First-principles data

Q: What does PET-OMAD-S (machine-learned potential) give for VScO<sub>4</sub> (P2/c)?
A: The θ<sub>D</sub>^el is 578.1 K.

Q: What does HSE06 give for Sn5GeSi3C (Cm) (at 0.5 GPa)?
A: The atomic volume is 24.6 Å³/atom.

Task: estimate the r²SCAN+D3(BJ) result for InSe (C2/m) (-3% uniaxial strain along [001]) (remark: doubtful: it relaxed to a cell whose proportions differ from the given one's by over 8%).
Answer: E<sub>strain</sub> 0.801 meV/atom and uniaxial stress (+ tensile, − compressive) -0.325 GPa

Q: What does r2SCAN give for chalcopyrite InLiTe<sub>2</sub>?
A: The theoretical lowest direct bandgap is 1.912 eV.
Measurements on it find a band gap of 1.46 eV (chalcopyrite).

Q: What does r²SCAN+SOC give for PbZnS2 (Pmn21)?
A: The reciprocal of the direction-averaged inverse hole effective mass is 0.924 mₑ.

Q: What does PET-MAD-S 1.6 (machine-learned potential) give for Zr<sub>3</sub>C<sub>2</sub> (P-3m1) (-1.5% biaxial strain in the (11-20) plane) (remark: without LO-TO splitting)?
A: The highest optical phonon frequency at Γ is 574 cm⁻¹.

Q: What does PBEsol give for TlMn<sub>2</sub>AgTe<sub>4</sub> (I-42m)?
A: The enthalpy of formation is -0.01 eV per atom.

Q: What does optB88-vdW give for RuNb<sub>2</sub> (P-3m1)?
A: The enthalpy of formation is -0.24 eV per atom.

Q: What does PBEsol give for SnGaCu (Fmmm)?
A: The atomic volume is 17.6 Å³/atom.

Task: estimate the r2SCAN result for Ni<sub>2</sub>V<sub>3</sub> (I4/mmm) (+2% uniaxial strain along [001], other dimensions held).
Answer: density of electronic states g(E) within roughly 0.2 eV on either side of the Fermi level 0.869 states/eV per atom, E<sub>strain</sub> 5.665 meV/atom and uniaxial stress (+ tensile, − compressive) 7.389 GPa

Task: estimate the mBEEF result for OsTaLiGe (F-43m).
Answer: electron band mass 0.34 mₑ

Task: estimate the PET-OMat-S (machine-learned potential) result for Au<sub>2</sub>TaZr<sub>5</sub> (P-4m2).
Answer: enthalpy of formation -0.29 eV per atom